Calculated properties

Si7GeC3Sn3 (space group Cm) was studied in PET-MAD-S 1.6 (machine-learned potential), where its θ_D^el equals 430.0 K.
Within GFN1-xTB (tight binding), ordered GaP0.5As0.5 (space group Cm) is found to have a cell volume per atom of 23.2 Å³ per atom.
Within r²SCAN, the (110) surface of thortveitite-type V2Cd2O7 (film 11.1 angstroms in thickness) is found to have a VBM depth below vacuum of 7.52 eV.
Within GGA-PBEsol, a neutral Fe-on-Mn antisite in MnFe2Al (space group I4/mmm) (32-atom cell) is found to have a mean outward relaxation of the nearest neighbours around the defect of -0.001 Å and a largest displacement magnitude among host-lattice atoms of 0.011 Å.
Within GGA-PBE, V(Cs)^{0} in vacancy-ordered double perovskite SnCs2Br6 (supercell of 36 atoms) is found to have a largest atomic spin magnetic moment of 0.049 μB.
IrTiO4 (space group Cmmm) was studied in SevenNet-0 (machine-learned potential) (remark: without LO-TO splitting), where its ω_max(Γ) equals 712 1/cm.
Experimentally, Ta (Im-3m) has a mean surface energy of 2.5 J/m² (at the melting point). The (111) surface of Ta (space group Im-3m) (film 22.0 angstroms in thickness) was studied in LDA (remark: doubtful: it includes the strain energy of another functional's geometry), where its γ_surf equals 2.99 J/m2.
In the lab, GaS (P63/mmc) shows an ionisation energy of 6.5 eV. An isolated sheet of β-GaS (space group P63/mmc) (thickness of 3 layers) was studied in r²SCAN, where its VBM depth below vacuum equals 6.08 eV.
Ga2NP (space group R3m) was studied in SevenNet-0 (machine-learned potential), where its E_form equals -0.15 eV/atom.
Experiment gives the (111) surface of Ag (Fm-3m) a work function of 4.53 eV (single crystal, (111) face, recommended from several methods). Within GGA-PBEsol, the (111) surface of Ag (film 9.6 angstroms in thickness) is found to have an E_vac − E_F of 4.64 eV.
Experimentally, TiO2 (anatase, I41/amd) has an ionisation energy of 7.3 eV (valence band maximum relative to vacuum). Within GGA-PBE, the (010) surface of brookite TiO2 (space group Pbca) (film 4.6 angstroms in thickness) is found to have a VBM depth below vacuum of 8.08 eV.
Within GGA-PBEsol, P(i)^{0} in ordered InP0.5Sb0.5 (space group R3m) (supercell of 28 atoms) is found to have a DOS within ~0.4 eV of E_F of 0.143 states/eV per atom.
Within GGA-PBEsol, a sheet of SnGeSe3S is found to have a VBM depth below vacuum of 5.88 eV.
AlGaInSb2As (space group Pm) was studied in r²SCAN, where its E_form equals -0.28 eV/atom.
Within GGA-PBEsol, NiPdCs4Sb4 (space group C2/m) is found to have a closest atom–atom distance of 2.506 Å.
V(P)^{0} (site 1 of 3) in AlGa5P3As3 (space group Pm) (relative to the pure elements, supercell of 24 atoms) was studied in r²SCAN (remark: doubtful: it includes the strain energy of another functional's geometry), where its energy of formation equals 4.02 eV.
Within LDA (VWN), Ti3HfSi2Ge2 (space group Fmmm) (remark: doubtful: it includes the strain energy of another functional's geometry) is found to have an energy of mixing ΔE_mix (reference states: Ti2SiGe and Hf2SiGe, both in space group Pmmm) of 19.02 meV/atom.
Cd4S3Te (space group R-3m) was studied in r²SCAN, where its cell volume per atom equals 22.1 Å³ per atom.
The (100) surface of VS2 (space group P42/mnm) (film 11.3 angstroms in thickness) was studied in GGA-PBEsol, where its DOS within ~0.2 eV of E_F equals 0.788 states/eV per atom.
InGa3Te2SeS (space group Cm) was studied in MACE-MPA-0+D3(BJ) (machine-learned potential), where its cell volume per atom equals 27.9 Å³ per atom.
The (010) surface of Sc3Y2N5 (space group Immm) (film 4.7 angstroms in thickness) was studied in GGA-PBE, where its average nearest-neighbor distance equals 2.177 Å, its film thickness measured between the outermost atomic centers equals 2.791 Å and its closest atom–atom distance equals 2.114 Å.
V(Si)^{0} in ZrSiC2 (space group R3m) (relative to the pure elements, supercell of 28 atoms) was studied in SevenNet-l3i5 (machine-learned potential), where its energy of formation equals 5.10 eV.
Sn(As) (site 2 of 2) in ordered InAs0.75Sb0.25 (space group Amm2) (8.33% Sn doping) was studied in GGA-PBEsol, where its cell parameter a equals 4.406 Å, its cell parameter along the b axis equals 8.740 Å, its c lattice constant equals 12.54 Å, its mean dopant-site bond length (CN = 4) equals 2.784 Å and its relative change in volume per atom equals 1.210 %.
Vanadium incorporated on the Cr sublattice in a sheet of GeCrTe3 (16.7% V doping) was studied in GGA-PBE, where its thickness between the outermost atoms equals 3.468 Å, its mean dopant-site bond length (CN = 6) equals 2.804 Å and its change in the in-plane area per atom equals 0.447 %.